Calculated properties

| crystal | symmetry | case | functional | remark | result |
|---|---|---|---|---|---|
| germanium(II) selenide | - | two-dimensional crystal, uniaxially strained in-plane by +0.8%, normal to a shortest lattice vector | LAK | - | energy relative to the unstrained cell 0.396 meV/atom; uniaxial stress, positive in tension 0.278 N/m |
| YbSi | Cmcm | +3% biaxial strain in the (100) plane | PET-OMat-S (machine-learned potential) | - | energy relative to the unstrained cell 19.62 meV/atom; mean in-plane stress, positive in tension 4.771 GPa |
| In$_2$NP | P3m1 | +0.8% strain applied along the [1$\bar{1}$00] axis | MACE-MPA-0 (machine-learned potential) | - | energy relative to the unstrained cell 0.359 meV/atom; uniaxial stress, positive in tension 0.696 GPa |
| MnCoNi$_6$ | P4/mmm | biaxial ε$_∥$ = -0.8%, (001) plane | PET-OMat-S (machine-learned potential) | - | energy relative to the unstrained cell 1.050 meV/atom; mean in-plane stress, positive in tension -1.936 GPa |
| RuCoNiSi$_6$ | P3m1 | biaxial ε$_∥$ = +3%, (0001) plane | DFT-PBEsol | doubtful | energy relative to the unstrained cell 19.27 meV/atom |
| MnNi$_3$O$_4$ | P2/m | biaxial ε$_∥$ = +1%, (001) plane | SevenNet-l3i5 (machine-learned potential) | - | energy relative to the unstrained cell 1.912 meV/atom; mean in-plane stress, positive in tension 3.053 GPa |
| Sn$_2$GeC | P$\bar{4}$m2 | biaxial ε$_∥$ = +2%, (001) plane | PET-OMat-S (machine-learned potential) | - | energy relative to the unstrained cell 5.959 meV/atom; mean in-plane stress, positive in tension 2.106 GPa |
| cobalt monoaluminide | R$\bar{3}$m | +2% (0001) biaxial strain, out-of-plane dimension fixed | MACE-MPA-0 (machine-learned potential) | - | energy relative to the unstrained cell 9.584 meV/atom; mean in-plane stress, positive in tension 5.930 GPa |
| fluorite-type Al$_2$Cu | Fm$\bar{3}$m | biaxial ε$_∥$ = -3%, (001) plane | EAM (force field) | - | energy relative to the unstrained cell 25.61 meV/atom; mean in-plane stress, positive in tension -8.585 GPa |
| Li$_2$InSb | P4/mmm | biaxial ε$_∥$ = +2.4%, (001) plane | SCAN | doubtful: the k-mesh, or the interpolation on it, may be too coarse | energy relative to the unstrained cell 3.366 meV/atom; mean in-plane stress, positive in tension 1.432 GPa |
| SnGeSi$_4$N$_8$ | Pm | biaxial ε$_∥$ = +1.5%, (001) plane | PET-MAD-S 1.6 (machine-learned potential) | - | energy relative to the unstrained cell 5.648 meV/atom; mean in-plane stress, positive in tension 5.233 GPa |
| NaNbSeS | P-6m2 | -2.25% uniaxial strain along [0001], other dimensions held | MACE-MPA-0 (machine-learned potential) | - | energy relative to the unstrained cell 3.616 meV/atom; uniaxial stress, positive in tension -2.707 GPa |